Calculated properties

[r2SCAN] BaAgGe (P6_3/mmc): E_form = -0.45 eV atom⁻¹
[r2SCAN] K2V2O5 (Pbam): E_form = -2.40 eV atom⁻¹